Computed values

- Br3Cl (Pmmn, no. 59): HSE theoretical min. direct gap 2.75 eV
- SnBrCl (P21/c, no. 14): r²SCAN+rVV10 theoretical min. direct gap 3.43 eV
- TaHS2 (P63/mmc, no. 194): HSE theoretical min. direct gap 2.82 eV
- NaCl-type cadmium sulfide: HSE theoretical min. direct gap 2.77 eV; vs experimental value: CdS (greenockite, P63mc): band gap = 2.4 eV